Simulation summary

r2SCAN+rVV10 predicts that CsK3AcBi3S8 (R-3m) has a bulk modulus of 42 GPa. r2SCAN+rVV10 predicts that BaSr8In12Se15 (P31m) has a bulk modulus of 39 GPa.